Relaxed structures from a DFT study of randomly placed Ag atoms on Al sites in Al3Sc (Pm-3m); 12.0 per 100 lattice sites, or 16% of the Al sites

They can include metastable forms, forms that only their symmetry keeps from distorting, and reference structures, such as a clean host or a free molecule. Many lattices were held, and may come from another functional. Learned potentials proposed many of the starting structures, and made any amorphous part.

A periodic cell (25 Ag, 131 Al and 52 Sc atoms), relaxed in PBEsol with the lattice free:
208
Lattice="-0.0004 8.1779 -12.2605 -0.0014 12.2739 8.1785 16.3553 -0.0015 -0.0005" pbc="T T T"
Sc 0.01 8.231 -12.212
Sc 4.125 8.183 -12.211
Al 2.052 8.166 -10.196
Al 6.143 8.172 -10.226
Al 10.209 8.168 -10.18
Al 14.314 8.182 -10.224
Al 4.085 10.22 -10.193
Al 8.179 10.218 -10.235
Al 16.347 10.236 -10.173
Al 12.273 10.25 -10.178
Ag 2.056 6.12 -8.208
Al 6.141 6.118 -8.175
Ag 10.205 6.115 -8.2
Al 14.316 6.151 -8.161
Sc 0.004 8.174 -8.173
Sc 4.136 8.167 -8.211
Sc 8.103 8.225 -8.204
Sc 12.294 8.163 -8.218
Al 2.07 10.219 -8.158
Al 10.23 10.188 -8.151
Ag 14.315 10.254 -8.178
Sc 8.178 12.217 -8.206
Sc 0.066 12.313 -8.167
Sc 4.088 12.331 -8.225
Sc 12.2 12.331 -8.161
Al 6.099 10.248 -8.148
Al 10.152 14.341 -8.122
Al 0.076 6.1 -6.152
Al 4.027 6.098 -6.162
Al 8.233 6.167 -6.173
Al 14.31 8.191 -6.151
Ag 4.113 10.238 -6.16
Al 12.273 10.191 -6.163
Al 14.304 12.236 -6.18
Ag 8.145 14.299 -6.164
Al 10.219 4.095 -6.141
Al 14.327 4.1 -6.115
Al 12.213 6.176 -6.145
Al 2.074 8.203 -6.138
Al 6.119 8.181 -6.136
Ag 10.222 8.188 -6.122
Al 0.007 10.212 -6.132
Al 8.195 10.199 -6.134
Al 2.078 12.232 -6.126
Al 6.131 12.298 -6.11
Al 10.193 12.306 -6.112
Al -0.002 14.319 -6.121
Al 4.113 14.314 -6.105
Al 12.213 14.324 -6.078
Al 6.179 16.319 -6.095
Al 2.066 16.373 -6.126
Ag 10.181 16.385 -6.143
Al 14.282 16.436 -6.118
Sc 16.322 12.292 -4.17
Sc 4.137 4.048 -4.086
Sc 8.133 4.146 -4.103
Sc 12.296 4.124 -4.101
Al 2.076 6.103 -4.082
Al 6.11 6.131 -4.094
Al 14.314 6.129 -4.09
Al 10.218 6.162 -4.109
Sc 4.112 8.149 -4.099
Sc 16.342 8.099 -4.116
Sc 8.118 8.185 -4.053
Ag 2.026 10.204 -4.092
Al 6.085 10.246 -4.095
Al 10.232 10.194 -4.112
Al 14.369 10.208 -4.068
Sc 8.185 12.178 -4.097
Sc 12.317 12.186 -4.126
Sc 4.056 12.29 -4.075
Al 2.037 14.305 -4.052
Ag 6.137 14.324 -4.083
Ag 10.198 14.282 -4.064
Al 14.296 14.321 -4.058
Sc 0.041 16.362 -4.126
Sc 4.041 16.399 -4.078
Sc 12.262 16.365 -4.073
Al 2.03 18.45 -4.104
Al 6.13 18.394 -4.088
Al 10.254 18.407 -4.129
Sc 16.331 4.096 -4.029
Sc 12.32 8.186 -4.04
Sc 8.195 16.428 -4.028
Ag 14.32 18.426 -4.043
Al 8.199 2.044 -2.076
Al 10.215 4.086 -2.078
Al 12.257 6.118 -2.052
Al 2.052 8.185 -2.05
Al 10.208 8.173 -2.064
Al 4.061 10.245 -2.072
Al 10.251 12.309 -2.072
Al 4.118 14.287 -2.05
Al 8.15 14.276 -2.093
Al 6.129 16.327 -2.075
Al 14.321 16.343 -2.07
Al 12.262 18.398 -2.051
Al 0.023 2.02 -2.034
Al 4.073 2.017 -2.041
Al 12.247 2.054 -2.049
Al 2.083 4.14 -2.017
Al 6.121 4.091 -2.039
Al 14.301 4.088 -2.026
Al 0.025 6.13 -2.012
Ag 4.113 6.119 -2.036
Al 8.181 6.136 -2.044
Al 6.108 8.171 -2.042
Al 14.339 8.191 -2.031
Al 8.173 10.243 -2.024
Al 12.273 10.237 -2.027
Ag 16.32 10.249 -2.034
Al 1.982 12.235 -2.048
Ag 6.127 12.232 -2.017
Al 14.351 12.271 -2.032
Ag 0.018 14.288 -2.035
Ag 12.288 14.302 -2.037
Al 10.242 16.333 -2.027
Al 2.02 16.357 -2.004
Al -0.002 18.395 -2.048
Al 4.064 18.388 -2.022
Al 8.206 18.407 -2.001
Sc 12.238 8.142 -0.069
Sc 12.221 0.073 0.047
Al 2.057 2.042 -0.007
Al 6.157 2.03 -0.015
Al 14.298 2.032 0
Al 10.203 2.062 0.01
Sc 4.131 4.014 0.035
Sc 16.314 4.045 0.007
Sc 8.167 4.095 -0.007
Sc 12.265 4.086 0.01
Ag 2.044 6.119 -0.002
Al 6.087 6.14 -0.017
Al 10.209 6.128 -0.013
Al 14.319 6.136 0.024
Sc 8.168 8.181 -0.003
Sc 16.346 8.18 -0.024
Sc 4.122 8.26 -0.024
Al 2.004 10.203 0.017
Al 10.241 10.225 0.012
Al 6.134 10.275 -0.031
Sc 4.009 12.263 0.035
Sc 8.251 12.289 0.035
Sc 12.271 12.267 0.014
Al 6.135 14.251 -0.03
Al 10.254 14.338 -0.021
Al 14.315 14.299 -0.029
Al 2.014 14.352 0
Sc 4.16 16.312 -0.036
Sc 8.132 16.293 -0.012
Sc 12.323 16.373 0.031
Sc 16.276 16.369 -0.004
Al 14.29 10.198 0.066
Sc 16.347 12.257 0.109
Al 2.043 4.114 2.011
Al 6.133 4.109 2.041
Al 10.212 4.104 2.043
Al 8.17 6.137 2.041
Al 0.039 6.163 2.038
Al 4.03 6.185 1.988
Al 12.27 6.154 2.032
Ag 14.331 8.119 2.046
Al 6.102 8.187 2.025
Al 10.245 8.191 2.04
Al 8.173 10.24 2.021
Al 6.134 12.272 2.016
Al 4.064 14.33 2.03
Al 12.252 14.325 2.046
Al 6.129 16.354 2.034
Al 14.313 4.074 2.089
Ag 2.035 8.217 2.067
Al 4.055 10.212 2.054
Ag 12.215 10.208 2.064
Al 16.315 10.17 2.091
Al 14.281 12.214 2.076
Al 2.032 12.27 2.078
Al 10.24 12.28 2.081
Al 8.21 14.314 2.074
Al 0.017 14.36 2.052
Ag 2.046 16.336 2.055
Sc 8.136 8.233 4
Sc 4.125 12.286 4.045
Al 6.159 6.14 4.091
Al 14.32 6.143 4.082
Al 2.071 6.17 4.077
Sc 12.251 8.11 4.106
Sc 4.138 8.181 4.138
Al 2.032 10.239 4.106
Al 6.12 10.224 4.095
Al 10.261 10.228 4.111
Ag 14.332 10.227 4.122
Sc 8.145 12.22 4.09
Sc 12.275 12.328 4.095
Sc 16.35 12.32 4.057
Al 2.053 14.334 4.105
Al 6.159 14.311 4.09
Ag 10.197 14.347 4.1
Al 14.303 14.318 4.112
Sc 0.023 8.152 4.177
Al 8.19 10.198 6.125
Al 0.001 10.276 6.141
Al 4.073 10.263 6.137
Ag 12.231 10.275 6.131
Ag 2.061 12.278 6.134
Al 6.129 12.266 6.134
Al 10.226 12.293 6.116
Al 14.297 12.209 6.161
Sc 8.189 12.258 8.169

A periodic cell (25 Ag, 131 Al and 52 Sc atoms), relaxed in PBEsol with the lattice free:
208
Lattice="-12.2511 -8.1759 -4.0925 -8.1672 4.0843 12.2841 -4.0776 12.255 -8.186" pbc="T T T"
Al -12.25 6.113 -10.27
Ag -14.262 4.069 -10.226
Al -14.314 6.108 -8.277
Al -14.254 -2.045 -8.156
Sc -12.172 4.124 -8.157
Al -10.178 6.137 -8.199
Sc -12.208 8.109 -8.185
Sc -8.163 8.172 -8.185
Al -6.123 10.223 -8.166
Ag -14.281 2.034 -8.142
Sc -16.411 4.08 -8.117
Al -14.274 -0.006 -6.155
Al -16.331 1.987 -6.155
Al -12.248 2.017 -6.173
Al -14.289 4.059 -6.177
Al -8.144 6.145 -6.157
Al -6.092 12.31 -6.182
Ag -12.261 -2.041 -6.145
Al -10.238 -0.023 -6.129
Al -8.166 2.033 -6.137
Al -18.403 4.089 -6.123
Al -10.178 4.074 -6.142
Al -16.323 6.128 -6.139
Al -12.246 6.124 -6.136
Al -14.275 8.163 -6.143
Al -10.218 8.221 -6.113
Al -6.115 8.192 -6.149
Al -8.206 10.254 -6.118
Al -4.026 10.27 -6.098
Sc -12.195 4.04 -4.165
Sc -8.14 8.137 -4.164
Sc -12.231 -4.101 -4.118
Al -14.272 -2.066 -4.096
Al -10.239 -2.043 -4.09
Sc -8.163 -0.057 -4.132
Al -18.382 2.009 -4.106
Al -10.166 2.034 -4.071
Al -6.128 2.044 -4.093
Al -14.284 2.067 -4.075
Sc -16.368 4.069 -4.147
Sc -8.165 4.139 -4.133
Al -18.368 6.116 -4.075
Al -6.119 6.142 -4.084
Sc -12.268 8.134 -4.116
Sc -4.079 8.134 -4.142
Sc -16.313 8.165 -4.084
Al -14.251 10.218 -4.087
Ag -10.183 10.233 -4.102
Al -6.131 10.192 -4.084
Sc -8.078 12.311 -4.068
Sc -16.287 -0.003 -4.043
Sc -12.253 0.043 -4.045
Sc -4.084 4.131 -4.046
Al -14.276 6.07 -4.039
Al -10.217 6.151 -4.044
Ag -14.292 -4.029 -2.057
Al -16.324 2.061 -2.064
Ag -8.147 2.05 -2.084
Ag -14.302 4.053 -2.059
Al -6.16 4.073 -2.067
Al -8.216 10.176 -2.076
Al -10.225 12.193 -2.084
Ag -12.253 -6.147 -2.036
Ag -10.216 -4.052 -2.035
Al -16.315 -2.058 -2.036
Al -12.257 -2.089 -2.043
Al -8.197 -2.077 -2.04
Al -14.28 -0.003 -2.037
Al -6.169 0.004 -2.042
Al -10.204 0.051 -2.033
Al -12.243 2.088 -2.012
Al -4.069 2.052 -2.045
Al -18.373 4.07 -2.048
Al -10.203 4.057 -2.02
Al -2.039 4.085 -2.033
Al -20.406 6.089 -2.03
Al -16.312 6.082 -2.042
Ag -12.239 6.097 -2.047
Al -8.168 6.17 -2.037
Al -4.107 6.18 -2.04
Al -18.332 8.173 -2.019
Al -14.241 8.16 -2.049
Ag -10.175 8.154 -2.03
Ag -6.134 8.187 -2.04
Al -16.326 10.219 -2.031
Ag -12.293 10.209 -2.034
Al -14.267 -6.083 -0.053
Sc -4.097 -0.047 -0.05
Sc -16.354 -4.131 -0.025
Al -14.331 -2.062 0.016
Al -10.196 -2.064 0.004
Al -6.153 -2.051 0.046
Sc -12.29 -0.052 -0.005
Sc -16.333 0.036 -0.042
Sc -8.166 -0.03 -0.034
Al -18.389 2.028 0.012
Ag -10.22 2.04 0.009
Al -6.137 2.03 -0.015
Ag -2.065 2.044 -0.049
Al -14.286 2.059 -0.012
Sc -16.369 4.031 0.006
Sc -20.407 4.078 0.025
Sc -8.129 4.119 -0.005
Sc -4.16 4.135 -0.05
Al -22.438 6.127 0.027
Al -18.339 6.122 0.026
Al -14.311 6.085 -0.026
Al -10.201 6.132 -0.022
Al -6.142 6.187 -0.005
Sc -20.395 8.124 -0.036
Sc -16.268 8.159 -0.04
Sc -8.185 8.215 0.044
Ag -18.347 10.216 0.01
Al -14.248 10.222 0.006
Al -10.267 10.198 -0.032
Sc -8.182 12.234 -0.004
Sc -12.24 12.339 -0.014
Al -10.19 14.318 -0.012
Sc -12.261 -4.054 0.094
Sc -12.258 4.107 0.082
Sc -12.28 8.107 0.059
Al -10.195 0.001 2.021
Ag -6.107 0.055 2.033
Al -12.242 2.014 2.024
Al -8.172 2.031 1.992
Al -4.039 2.053 1.987
Al -14.347 4.094 2.045
Al -10.183 4.094 2.033
Al -6.116 4.117 2.036
Al -18.344 8.172 2.024
Al -16.336 10.206 2.018
Ag -12.238 10.239 2.041
Al -18.379 12.219 2.023
Al -14.34 -4.065 2.063
Ag -16.31 -2.035 2.062
Al -12.254 -2.033 2.077
Ag -8.226 -2.039 2.056
Al -18.346 -0.045 2.058
Al -14.324 -0.029 2.056
Al -20.42 2.029 2.074
Al -16.346 2.026 2.063
Al -22.439 4.094 2.073
Al -18.352 4.098 2.061
Ag -16.335 6.122 2.065
Al -12.255 6.123 2.072
Ag -8.168 6.148 2.078
Al -20.453 6.161 2.076
Al -14.314 8.16 2.061
Al -10.206 8.163 2.066
Al -6.142 8.154 2.059
Al -8.173 10.207 2.063
Al -14.257 12.234 2.055
Al -10.226 12.23 2.052
Al -12.234 14.278 2.06
Al -18.338 -2.083 4.046
Sc -8.147 4.027 4.044
Sc -12.286 4.056 4.014
Sc -12.237 16.288 4.033
Al -14.308 -2.039 4.09
Sc -20.423 -0.075 4.054
Sc -16.333 0.028 4.148
Sc -12.24 0.002 4.096
Sc -8.209 0.087 4.105
Al -18.403 2.015 4.116
Al -14.29 2.027 4.1
Al -6.109 2.018 4.073
Al -10.224 2.075 4.112
Sc -20.37 4.09 4.051
Al -18.341 6.126 4.073
Al -14.308 6.118 4.106
Al -10.211 6.087 4.142
Al -6.114 6.11 4.133
Sc -16.322 8.204 4.13
Sc -12.249 8.154 4.084
Al -14.26 10.221 4.068
Al -10.231 10.217 4.091
Sc -16.292 -4.122 4.182
Sc -16.338 4.028 4.151
Sc -8.171 8.194 4.156
Sc -12.231 12.307 4.152
Al -18.397 -0.014 6.137
Al -10.193 -0.01 6.145
Al -12.231 2.082 6.137
Al -8.155 2.095 6.148
Al -14.253 4.099 6.145
Ag -10.204 4.074 6.143
Al -8.166 6.048 6.132
Al -14.258 8.145 6.146
Al -12.237 10.197 6.125
Al -18.354 -4.092 6.159
Al -20.434 -2.045 6.164
Al -16.312 -2.045 6.168
Al -14.27 -0.022 6.166
Al -16.324 2.032 6.151
Al -4.112 2.074 6.156
Ag -6.136 4.07 6.161
Ag -12.292 6.117 6.157
Al -10.238 8.134 6.151
Al -10.251 6.092 8.125
Sc -16.353 0.027 8.153
Sc -12.196 0.037 8.187
Al -14.294 2.017 8.189
Al -10.203 2.083 8.173
Al -18.389 -2.064 8.269
Sc -12.294 4.044 8.267
Sc -8.164 4.087 8.281
Al -12.255 2.013 10.248
Al -10.223 4.099 10.241

A periodic cell (25 Ag, 131 Al and 52 Sc atoms), relaxed in PBEsol with the lattice free:
208
Lattice="-4.0952 12.2829 -0.0004 0.0021 0.0014 -16.3169 -16.3539 -4.0853 0.0024" pbc="T T T"
Al -14.331 -2.058 -16.283
Sc -12.326 -0.049 -16.306
Sc -8.195 0.052 -16.261
Sc -4.031 0.06 -16.306
Al -14.304 2.047 -16.297
Al -10.281 2.034 -16.299
Al -6.133 2.023 -16.305
Al -1.984 2.084 -16.257
Al -14.344 6.188 -16.262
Sc -20.43 8.19 -16.299
Sc -8.135 8.241 -16.308
Sc -4.087 8.236 -16.284
Al -8.19 6.122 -14.36
Al -12.253 -2.076 -14.263
Al -14.327 -0.003 -14.255
Al -10.262 0.022 -14.273
Al -6.121 -0.018 -14.283
Al -2.003 0.023 -14.251
Al -16.408 2.019 -14.312
Ag -12.26 2.05 -14.263
Al -8.179 2.051 -14.256
Al -4.063 2.087 -14.27
Al -18.353 4.098 -14.308
Al -14.306 4.096 -14.289
Al -10.262 4.108 -14.31
Al -6.121 4.112 -14.307
Ag -2.038 4.1 -14.261
Al -4.041 6.096 -14.341
Ag -16.39 6.157 -14.28
Al -12.272 6.162 -14.314
Al -18.378 8.186 -14.257
Ag -14.341 8.236 -14.282
Al -10.249 8.203 -14.337
Al -6.129 8.167 -14.309
Al -12.275 10.229 -14.296
Al -8.19 10.267 -14.284
Al -4.086 10.256 -14.275
Ag -16.314 -2.04 -14.239
Sc -8.188 8.153 -12.36
Sc -4.071 0.057 -12.267
Al -14.266 2.059 -12.272
Al -10.251 2.066 -12.263
Al -1.996 2.083 -12.289
Sc -16.314 4.046 -12.26
Sc -8.185 4.12 -12.26
Al -2.05 6.138 -12.25
Al -14.351 6.183 -12.309
Sc -12.262 8.195 -12.251
Sc -4.082 8.183 -12.348
Al -10.21 -2.065 -12.246
Al -14.346 -2.047 -12.237
Sc -12.27 -0.047 -12.194
Sc -8.176 -0.012 -12.241
Sc -16.315 0.068 -12.152
Al -6.141 2.051 -12.233
Sc -4.127 4.105 -12.198
Sc -12.275 4.167 -12.214
Al -18.377 6.107 -12.234
Al -10.226 6.164 -12.244
Al -6.133 6.159 -12.246
Sc -16.397 8.232 -12.153
Al -10.197 10.217 -12.183
Al -6.165 10.206 -12.178
Sc -4.091 12.219 -12.173
Al -16.377 -2.044 -10.179
Al -12.263 -2.043 -10.162
Al -14.295 0.021 -10.173
Al -10.197 0.005 -10.216
Al -6.13 -0.026 -10.193
Al -2.046 -0.036 -10.159
Al -16.377 2.102 -10.181
Al -12.25 2.08 -10.226
Al -8.175 2.063 -10.211
Al -4.075 2.054 -10.176
Ag -18.418 4.105 -10.198
Al -14.317 4.113 -10.196
Al -10.217 4.112 -10.207
Al -6.16 4.11 -10.199
Al -2.058 4.087 -10.198
Al -16.375 6.093 -10.213
Al -12.258 6.176 -10.195
Al -8.178 6.199 -10.213
Al -4.094 6.21 -10.214
Ag -10.212 8.139 -10.197
Ag -6.13 8.143 -10.212
Al -18.41 8.186 -10.181
Al -14.301 8.186 -10.208
Al -12.198 10.208 -10.16
Ag -8.183 10.241 -10.24
Al -4.142 10.15 -10.156
Sc -4.13 0.014 -8.171
Sc -16.355 0.059 -8.205
Sc -12.212 0.056 -8.231
Ag -2.028 2.047 -8.195
Al -18.393 2.064 -8.166
Al -10.217 2.085 -8.166
Sc -12.271 4.111 -8.157
Sc -4.128 4.171 -8.193
Al -18.4 6.097 -8.165
Al -14.322 6.13 -8.151
Al -10.236 6.173 -8.158
Al -6.145 6.165 -8.164
Sc -16.354 8.141 -8.207
Sc -20.356 8.197 -8.152
Al -14.264 -1.994 -8.095
Al -10.231 -2.047 -8.139
Sc -8.215 0.058 -8.149
Al -14.296 2.054 -8.13
Al -6.123 2.068 -8.148
Sc -16.315 4.092 -8.099
Sc -8.177 4.114 -8.146
Sc -4.075 8.134 -8.053
Sc -12.349 8.151 -8.112
Sc -8.173 8.16 -8.101
Ag -10.248 10.241 -8.118
Ag -6.132 10.254 -8.113
Al -16.353 -1.998 -6.165
Al -8.155 -2.036 -6.152
Al -2.048 0.04 -6.166
Ag -12.233 -2.045 -6.134
Ag -14.312 0.047 -6.133
Al -10.26 -0.008 -6.116
Al -6.119 0.047 -6.102
Al -16.361 2.02 -6.083
Al -12.279 2.03 -6.128
Al -8.168 2.059 -6.089
Ag -4.097 2.057 -6.121
Al -2.059 4.048 -6.143
Al -18.381 4.081 -6.09
Al -14.295 4.121 -6.075
Al -10.232 4.104 -6.119
Al -6.127 4.066 -6.055
Al -12.293 6.146 -6.069
Al -8.17 6.141 -6.07
Al -4.096 6.106 -6.065
Al -16.34 6.16 -6.087
Al -18.358 8.214 -6.126
Al -14.349 8.197 -6.076
Al -10.241 8.21 -6.135
Al -6.149 8.185 -6.087
Al -8.179 10.258 -6.149
Al -4.105 10.25 -6.126
Sc -16.345 -4.035 -4.152
Al -14.284 -2.011 -4.153
Al -10.253 -2.041 -4.088
Sc -4.049 -0.066 -4.053
Sc -12.272 0.047 -4.061
Sc -8.193 -0.048 -4.128
Al -14.332 2.045 -4.094
Al -10.214 2.013 -4.059
Al -2.068 2.034 -4.103
Sc -12.217 4.044 -4.064
Sc -16.355 4.111 -4.07
Sc -8.274 4.095 -4.058
Al -18.415 6.148 -4.063
Ag -6.151 6.13 -4.068
Ag -2.048 6.133 -4.099
Ag -14.288 6.158 -4.085
Al -10.239 6.168 -4.069
Sc -8.226 8.247 -4.068
Sc -4.089 8.205 -4.118
Sc -12.228 8.263 -4.07
Al -10.225 10.273 -4.068
Sc -16.368 -0.052 -4.042
Ag -6.16 2.043 -4.046
Sc -4.055 4.084 -4.019
Sc -16.401 8.193 -4.028
Al -6.108 10.235 -4.049
Al -12.257 -2.016 -2.068
Al -14.296 0.003 -2.065
Al -8.193 2.008 -2.06
Al -4.099 2.015 -2.075
Al -16.395 2.051 -2.062
Al -14.308 4.125 -2.078
Al -6.161 4.099 -2.067
Al -12.283 6.158 -2.057
Al -18.445 8.175 -2.055
Al -14.319 8.174 -2.068
Ag -4.087 10.24 -2.059
Al -16.358 -2.067 -2.033
Al -8.188 -2.002 -2.012
Ag -10.22 0 -2.021
Al -6.144 -0.004 -2.031
Al -2.005 -0.018 -2.041
Al -12.259 2.032 -2.011
Al -18.419 4.078 -2.038
Al -10.235 4.128 -1.998
Al -2.037 4.112 -2.013
Al -16.339 6.142 -2.045
Al -8.162 6.149 -2.006
Al -4.097 6.156 -2.021
Al -10.221 8.206 -1.992
Al -6.119 8.165 -2.048
Al -8.2 10.25 -2.002
Sc -16.283 0.006 -0.062
Sc -4.114 4.007 -0.064
Sc -16.391 8.239 -0.083
Al -10.227 -2.025 0.002
Sc -8.184 3.992 -0.013
Sc -16.31 4.09 -0.049
Sc -12.325 4.115 -0.042
Al -18.377 6.143 -0.002
Ag -6.132 6.118 -0.011
Ag -2.062 6.139 -0.025
Ag -10.212 6.157 -0.014
Sc -12.319 8.2 -0.047
Ag -10.233 10.262 -0.005
Al -6.123 10.255 -0.018
